Calculated properties

crystal & space group & case & theory & remark & result & measured \\
\hline
Ga3Al5Ge6SiAs9 & Cm & (010) surface & r²SCAN & - & WF 4.2 eV & - \\
Ga$_{16}$Ir$_{15}$ & Fm$\bar{3}$m & - & r²SCAN & - & shear modulus 80 GPa; tensile modulus 215 GPa & - \\
BaGeC & Cmcm & - & r²SCAN & - & ρ 4.96 g/cm³; energy above the lowest-energy combination of other phases -16 meV per atom; atomisation energy per atom 5.01 eV per atom; DOS at E$_F$ 0.26 per eV per atom & - \\
zinc silicon phosphide (ZnSiP$_2$) & Pna2$_1$ & - & HSE & - & calculated smallest direct gap 2.24 eV; ρ 3.37 g/cm³; energy above the lowest-energy combination of other phases 6 meV per atom & ZnSiP2 (I-42d): smallest direct gap 2.96 eV (300 K, electroreflectance), density 3.39 g/cm³ (X-ray) \\
CoMn$_3$Si$_4$ & R3 & neutral V$_{Co}$, cobalt-rich environment & r²SCAN & - & formation enthalpy 1.5 eV & - \\
Ti$_7$MgLu$_{15}$SbO$_{40}$ & P1 & - & r2SCANh & - & heat of formation -3.5 eV per atom & - \\
half-Heusler SnPtTh & - & - & r²SCAN & - & incompressibility 117 GPa & - \\
Li4Ca4Si2S5 & R-3m & neutral S vacancy, S-rich & r²SCAN & - & formation enthalpy 5.1 eV & - \\
Ga$_2$Ba$_3$O$_6$ & I4/mmm & - & HSE & - & calculated E$_{gap}$ 2.4 eV & - \\
AlCd$_2$AgS$_4$ & Pmn2$_1$ & - & r2SCAN+rVV10 & - & shear modulus 18 GPa; tensile modulus 48 GPa & - \\
TiLi$_5$N$_3$ & Pmm2 & spin polarization neglected & r²SCAN & - & heat of formation -0.9 eV per atom & - \\
ordered Ta$_{0.5}$Nb$_{0.5}$C(10$\bar{1}$4) slab & R$\bar{3}$m & - & r²SCAN & - & WF 3.6 eV & - \\
LiIn2S3Cl & P4332 & - & r2SCAN+rVV10 & - & cell volume per atom 22 Å³ per atom & - \\
ScP$_5$O$_{14}$ & Pnma & - & HSE & - & calculated smallest direct gap 6.56 eV & - \\
Ga2(SeO4)3 & R-3 & - & r2SCAN+rVV10 & - & m$_e$* 0.52 m_e & - \\
Os$_2$Sn$_3$Ti$_3$O$_{16}$ & Pmm2 & - & r2SCAN+rVV10 & - & heat of formation -2.2 eV per atom & - \\
VAg$_2$CsO$_4$ & I$\bar{4}$2m & - & r2SCAN+rVV10 & - & net magnetic moment μ 0.0 μ_B/atom & - \\
Tl2HgCdInTa3O14 & P-1 & - & DD-RSH-CAM with spin-orbit coupling & - & calculated E$_{gap}$ 2.7 eV & - \\
SrCa2O3 & P-3m1 & - & HSE06 with spin-orbit coupling where it matters, at 300 K & - & electron density-of-states effective mass (HSE06) 1.26 m_e & - \\
ScKTe$_2$ & P6$_3$/mmc & - & HSE & - & calculated E$_{gap}$ 1.6 eV & - \\
VCu$_2$CsSe$_4$ & Ama2 & elements: metals & r²SCAN & - & minimum swap energy ΔE$_{swap}$ over pairs of unlike atoms 2.33 eV & - \\
PdPt4Au & C2/m & - & GGA-PBEsol & - & shear modulus 56 GPa; tensile modulus 155 GPa & - \\
ThPd6Sn & Fm-3m & - & r²SCAN & - & ρ 11.94 g/cm³; energy above the lowest-energy combination of other phases 15 meV per atom; atomisation energy per atom 4.92 eV per atom; DOS at E$_F$ 0.30 per eV per atom & - \\
ordered Cs$_{5.5}$Na$_{0.5}$MgGe$_8$(111) slab & P2$_1$ & - & r²SCAN & may be polar & surface energy σ 0.2 J m⁻² & - \\